Computed values

formula; space group; theory; result
Sr2HfRuO6; C2/m; DFT-PBE; "DOS within ~0.2 eV of EF 0.282 states/eV per atom; spin polarization P close to the Fermi level -98.91 %; largest local spin magnetic moment μ_spin 1.401 μ_B"
CuTiS2; P-3m1; DFT (LDA); "DOS within ~0.2 eV of EF 0.639 states/eV per atom; mean magnitude of the group velocity on the Fermi surface 3.261 10⁵ m/s"